First-principles data

PBEsol run on S substituting for Rh at the Σ5 (310)[001] symmetric tilt grain boundary in RhAl with the CsCl structure, solute coverage of one atom per 0.84 nm² (remark: not checked against measurements) finished: minimum segregation energy over all sites, relative to a substitutional site in bulk RhAl (negative if bound) = -2.01 eV
PBEsol run on S substituting for Al at the coincidence interface of RhAl(110) with O-terminated α-quartz SiO2(0001), one solute atom per 1.25 nm², matched at 10:6 surface cells, rotated by 0°, SiO2 strained by 0.9% and -1.1% (remark: not checked against measurements; an idealized interface, with no sites tried inside the SiO2; the partner has distorted; a lower structure may exist; the solute relaxes over 1 Å off that site) finished: minimum segregation energy over all sites, relative to a substitutional site in bulk RhAl (negative if bound) = -1.80 eV